Computed values

| Formula | Symmetry | Case | Method | E$_{vac}$ − E$_{CBM}$ [eV] |
|---|---|---|---|---|
| ordered Mg$_{0.25}$Zn$_{0.75}$O(0 1 0) surface | No. 38 | 7.9 Å film | PBEsol+D3(BJ) | 5.85 |
| SnGeSTe | Cm | (010) surface, 8.4 Å film | r2SCAN | 3.91 |